Computed values

| Formula | Space group | Case | Theory | Net magnetic moment [μB per atom] |
|---|---|---|---|---|
| MnIrSi | Pnma | - | LDA (VWN) | 1.1 |
| FeGeSc | P-62m, hexagonal | ferromagnetic | LAK | 0.9 |
| BaYFe4O7 | P1 | - | PBE+U | 0.1 |
| HfO<sub>8</sub>V<sub>3</sub> | P2/m, monoclinic | - | DFT (LDA) | 0.2 |